{"compound": "rhombohedral RhSmH6", "space_group": "R-3m, #166", "method": "DFT (r2SCAN)", "formation enthalpy [eV atom⁻¹]": -0.48}
{"compound": "trigonal Co7Ti5", "space_group": "P-3m1, #164", "method": "DFT (r2SCAN)", "formation enthalpy [eV atom⁻¹]": -0.21}
{"compound": "orthorhombic AlHgF5", "space_group": "Immm, #71", "method": "DFT (r2SCAN)", "formation enthalpy [eV atom⁻¹]": -2.86}
{"compound": "monoclinic InZn2SbO6", "space_group": "C2/c, #15", "method": "DFT (r2SCAN)", "formation enthalpy [eV atom⁻¹]": -1.60}
{"compound": "triclinic C26H10F2N4S2", "space_group": "P-1, #2", "method": "r²SCAN+rVV10", "formation enthalpy [eV atom⁻¹]": 0.08}
{"compound": "triclinic C17H10F4N2", "space_group": "P-1, #2", "method": "r²SCAN+rVV10", "formation enthalpy [eV atom⁻¹]": -0.27}
{"compound": "tetragonal SnGa3Cu4Sr2", "space_group": "P-4m2, #115", "method": "DFT (r2SCAN)", "formation enthalpy [eV atom⁻¹]": -0.32}
{"compound": "monoclinic In2Ba6O", "space_group": "P21/c, #14", "method": "DFT (r2SCAN)", "formation enthalpy [eV atom⁻¹]": -0.91}
{"compound": "NaPbAs", "space_group": "P63mc", "method": "r²SCAN+rVV10", "formation enthalpy [eV atom⁻¹]": -0.36}
{"compound": "monoclinic U2AgNa3Se6", "space_group": "C2/m, #12", "method": "r²SCAN+rVV10", "formation enthalpy [eV atom⁻¹]": -1.34}
{"compound": "cubic TlPd3H", "space_group": "Pm-3m, #221", "method": "DFT (r2SCAN)", "formation enthalpy [eV atom⁻¹]": -0.28}
{"compound": "tetragonal PtTi3N", "space_group": "I4/mcm, #140", "method": "DFT (r2SCAN)", "formation enthalpy [eV atom⁻¹]": -1.36}
{"compound": "Y2ZnSe", "space_group": "Cmcm", "method": "DFT (r2SCAN)", "formation enthalpy [eV atom⁻¹]": -1.23}
{"compound": "NpPuS3", "space_group": "Pnma", "method": "DFT (r2SCAN)", "formation enthalpy [eV atom⁻¹]": -2.17}
{"compound": "HfNiCu", "space_group": "Cmmm", "method": "DFT (r2SCAN)", "formation enthalpy [eV atom⁻¹]": -0.31}
{"compound": "tetragonal Cu2YDyO2Se2", "space_group": "P4mm, #99", "method": "DFT (r2SCAN)", "formation enthalpy [eV atom⁻¹]": -2.20}
{"compound": "BaCu2GaGe", "space_group": "P4/nmm", "method": "DFT (r2SCAN)", "formation enthalpy [eV atom⁻¹]": -0.29}
{"compound": "tetragonal Al2GaIr3", "space_group": "P4/mmm, #123", "method": "DFT (r2SCAN)", "formation enthalpy [eV atom⁻¹]": -0.83}
{"compound": "triclinic Fe4SrO8", "space_group": "P-1, #2", "method": "r²SCAN+U", "formation enthalpy [eV atom⁻¹]": -1.72}
{"compound": "hexagonal NiLa2As2", "space_group": "P63/mmc, #194", "method": "DFT (r2SCAN)", "formation enthalpy [eV atom⁻¹]": -1.42}
{"compound": "Ir", "space_group": "R-3m", "method": "DFT (r2SCAN)", "formation enthalpy [eV atom⁻¹]": 0.18}
{"compound": "orthorhombic Pd5HfSc2", "space_group": "Pbam, #55", "method": "DFT (r2SCAN)", "formation enthalpy [eV atom⁻¹]": -0.84}
{"compound": "trigonal SnPt3Sc2", "space_group": "P-3m1, #164", "method": "DFT (r2SCAN)", "formation enthalpy [eV atom⁻¹]": -1.07}
{"compound": "trigonal ordered Ba1.5Ca0.5TcN3", "space_group": "P-3m1, #164", "method": "DFT (r2SCAN)", "formation enthalpy [eV atom⁻¹]": -0.88}
{"compound": "Ba5Pt2Zn5", "space_group": "C2/m", "method": "DFT (r2SCAN)", "formation enthalpy [eV atom⁻¹]": -0.43}
{"compound": "AgNi2IO6", "space_group": "R3", "method": "r²SCAN+U", "formation enthalpy [eV atom⁻¹]": -0.70}
{"compound": "orthorhombic Al2GaMgSr", "space_group": "Imm2, #44", "method": "DFT (r2SCAN)", "formation enthalpy [eV atom⁻¹]": -0.34}
{"compound": "orthorhombic NaPF6·H2O", "space_group": "Pnna, #52", "method": "DFT (r2SCAN)", "formation enthalpy [eV atom⁻¹]": -2.44}
{"compound": "hexagonal MnK6Se4", "space_group": "P63mc, #186", "method": "r²SCAN+rVV10", "formation enthalpy [eV atom⁻¹]": -1.31}
{"compound": "monoclinic CuCoZr4As2", "space_group": "Pm, #6", "method": "DFT (r2SCAN)", "formation enthalpy [eV atom⁻¹]": -0.81}
{"compound": "monoclinic Ga2SbTe4Cl7", "space_group": "P21/c, #14", "method": "r²SCAN+rVV10", "formation enthalpy [eV atom⁻¹]": -0.91}
{"compound": "cubic PtCo4Nb", "space_group": "F-43m, #216", "method": "DFT (r2SCAN)", "formation enthalpy [eV atom⁻¹]": -0.21}